According to PBEsol, MnRh2Pd6 in No. 12 (remark: not the ground state) has a density of states within about 0.2 eV of the Fermi energy of 1.520 states/eV per atom, a spin polarisation of the electronic states near the Fermi level of 21.31 % and a largest atomic spin magnetic moment of 3.582 μ_B.
At the SOGGA level, La2ScFeO6 in No. 187 shows a magnetic moment of 0.50 Bohr magnetons per atom.